Calculated properties

r2SCAN run on tetragonal TiNbVBi in I4/mmm, -1% biaxial strain in the (100) plane finished: volume = 17.9 Å³/atom